Within r2SCAN meta-GGA, Sn5Co2Y4 in C2/m, #12 ((010) in-plane biaxial strain of +1%) is found to have a volume of 23.5 Å³/atom.
Within DFT (PBEsol), Cd2Mg6S5Te3 in P3m1 is found to have a hole mass (harmonic mean over directions) of 0.328 m_e.